amorphous HfO2 with 6.7 OH per nm², phenylphosphonic acid adsorbed, 1.19 nm² cell; r2SCAN+rVV10 (remark: one patch of a glass that a learned potential made); nearest-neighbor distance from the molecule's O to surface Hf: 2.17 Å; nearest-neighbor distance from the molecule's H to surface O: 1.48 Å; largest O-H bond stretch on adsorption: 8 %; net Bader charge on the adsorbed molecule: -0.05 e